amorphous InGaZnO4 (cooled at 270 K/ps), metal atom (of those within 4 Å) whose 1s level changes most at an O vacancy (charge +2)
functional: HSE06 ΔSCF on r2SCAN geometries
remark: not checked against measurements; a learned potential made the glass; most sites include a lasting rearrangement of the glass
scatter (1σ) of the core-level Ga 2p binding-energy shift (over 8 sites where that is Ga): 0.38 eV
scatter (1σ) of the core-level Zn 2p binding-energy shift (over 11 sites where that is Zn): 0.35 eV

fluorinated m-HfO<sub>2</sub>(-111) with 18.3 F/nm², reaction Hf(HCOO)3* + F* → Hf vacancy + HfF(HCOO)3(g) at a top Hf atom (originally bonded to already come out onto the surface, 6.3 Å from its site, and has 6 F), rebuilt surface, 1.31 nm² simulation cell
functional: rev-vdW-DF2//r2SCAN+rVV10
remark: not checked against measurements; the surface has many rebuilt forms, and lower ones may exist; the surface is metastable, as it has a lower form
desorption energy of the etch product: 3.19 eV

methylated a-SiO<sub>2</sub> (SiOCH model) with 2.8 Si-CH<sub>3</sub> and 1.4 OH per nm², bis(cyclopentadienyl)cobalt adsorbed on a full inhibitor layer of acetic acid (bound by AcOH + OH* → C2H3O2* + H2O; 0.7 per nm²), 1.45 nm² surface unit cell
functional: r2SCAN+rVV10
remark: not checked against measurements; one patch of a glass that a learned potential made; the slab may have a lower form
molecular adsorption energy (negative if bound): -0.59 eV

the reaction Ta(NH)Cl2* + H* → Ta(NH)Cl* + HCl* on N-terminated ε-TaN(10-11)
functional: harmonic transition-state theory on rev-vdW-DF2
remark: this method missed its lab check on barriers; a lower path, on which other bonds change too, may exist; the barrier may be far too high, as the path may not begin at the reactant's lowest pose; the saddle is mainly another motion than the bond's breaking; a reactant or product has no intact minimum
log10 of the forward rate constant in s⁻¹ (200 °C, per site at unit coverages): -24.7
log10 of the forward rate constant in s⁻¹ (300 °C, per site at unit coverages): -17.8
log10 of the forward rate constant in s⁻¹ (400 °C, per site at unit coverages): -13.0

gas-phase ion-pair dissociation e⁻ + COBr → CBr⁺ + O⁻ + e⁻
functional: r2SCAN-D4//ωB97X-D3(BJ)
remark: not checked against measurements
thermochemical threshold energy at 0 K: 15.11 eV

single gallium adatom on suspended monolayer MoTe<sub>2</sub> (1H polytype) without defects
functional: HSE06+rVV10 on r2SCAN+rVV10 geometries
remark: the same calculation in r2SCAN+rVV10 missed its lab check
binding energy (at its deepest site, against the free atom, positive if bound): 1.64 eV
energy relative to the free atom (at the transition state for passing through): 0.56 eV

L12 LaSn<sub>3</sub> [Pm-3m]
functional: DFT (PBEsol)
remark: not checked against measurements; the lattice has imaginary phonons at 295 K in one or more functionals
product ρλ of resistivity and mean free path (constant mean free path): 9.30 ×10⁻¹⁶ Ω m²

Hf<sub>0.5</sub>Zr<sub>0.5</sub>O<sub>2</sub>:Ce (Pca2₁, Ce on 6.25% of cation sites), in-plane lattice fixed to the polar phase's (111) plane at -2% biaxial strain, most stable orientation of this phase, one Hf<sub>15</sub>Zr<sub>15</sub>Ce<sub>2</sub>O<sub>64</sub> special quasirandom structure
functional: r2SCAN+rVV10
effective coordination number of Ce: 6.7
mean bond length of Ce: 2.251 Å
effective coordination number of Hf: 6.8
mean bond length of Hf: 2.121 Å
effective coordination number of Zr: 6.8
mean bond length of Zr: 2.134 Å

gas-phase dissociative electron attachment e⁻ + InH2(NEtMe) → InH2 + NEtMe⁻
functional: CCSD(T)//ωB97X-D3(BJ)
remark: not checked against measurements
thermochemical threshold energy at 0 K: 2.17 eV

aqueous Si(OSiH<sub>3</sub>)F<sub>2</sub>-OSiH<sub>3</sub> + H<sub>3</sub>PO<sub>4</sub> + H<sub>3</sub>O⁺ reaction (Si–O cleavage, SiO<sub>2</sub> cluster model), 3 more waters included explicitly, 1 mol dm⁻³ etchant with its components already associated, proceeds associatively
functional: ωB97M-V/C-PCM//B3LYP-D4
remark: this method missed its lab check
Gibbs energy of the reactant complex relative to the separated reactants (25 °C): 34.0 kJ/mol
Gibbs energy of the first intermediate relative to the separated reactants (adduct, 25 °C): 72.6 kJ/mol
Gibbs energy of the second intermediate relative to the separated reactants (adduct, 25 °C): 51.1 kJ/mol
Gibbs energy of the third intermediate relative to the separated reactants (adduct, 25 °C): 69.7 kJ/mol
Gibbs energy of the third transition state relative to the separated reactants (Si-O breaks, 25 °C): 70.1 kJ/mol
Gibbs energy of the product complex relative to the separated reactants (25 °C): 44.1 kJ/mol

tetragonal HfSiO<sub>4</sub> [I4<sub>1</sub>/amd], N<sub>O</sub> defect, charge 0, spin 1/2, about Cs symmetry, nucleus: O with 1 Si at 1.63 Å and 2 Hf at 2.11 to 2.26 Å, 3.04 Å from the atom with the most spin, mean of 2 alike
functional: DD-PBE0 on HSE06 geometries
isotropic ¹⁷O hyperfine coupling a: -1.89 MHz
axial ¹⁷O hyperfine coupling b (A∥ = a + 2b): -1.55 MHz
quadrupole coupling eQVzz/h of ¹⁷O: -2.77 MHz
net spin on the atom (in its Voronoi cell): 0.009 electrons

clean (110) facet of Mo, reaction [C5H14NSi]* + Hf(NMe2)4 → NMe2* + [C5H14NSi]Hf(NMe2)3* (Hf(NMe2)4 = tetrakis(dimethylamido)hafnium) at a full inhibitor layer of (dimethylamino)trimethylsilane (bound by SiMe3(NMe2) → SiC5H14N* + ½ H2; 2.0 per nm²), at a gas pressure of 10 Pa, in a 1.54 nm² simulation cell
functional: transition-state theory on r2SCAN+rVV10
remark: not checked against measurements; with estimated vibrations
log10 of the prefactor of the reaction from the adsorbed state in s⁻¹ (250 °C): 9.1
log10 of the rate constant of the reaction from the adsorbed state in s⁻¹ (250 °C): -12.5